otherwise H-covered Si(001)-2×1, band of the twist of SiH2 bonded to Cl and Sn (one mode per cell) at the reacting site after the step SiH2Cl2(g) → SiH2Cl* + Cl* (at the two atoms of one dimer (bare Si and bare Sn)), 2.4 nm² cell by r2SCAN+rVV10 (remark: the product may have lower forms) -> harmonic normal-mode frequency 682 cm-1, harmonic wavenumber ν̃ of the deuterated analogue (D instead of H) 491 cm-1